BiSb3S2Se2Te2 (space group Pm, No. 6) was studied in r2SCAN+D3(BJ), where its E_mix (ref. Sb2SSeTe and Bi2SSeTe, both Pm) equals 3.225 meV atom⁻¹.